When In4Al4N2As5P (Cm) is calculated with AM05 (remark: doubtful: it includes the strain energy of another functional's geometry), the alloy formation enthalpy from the Amm2 parent compounds In2Al2NAs3 and In2Al2NP3 is 3.361 meV per atom.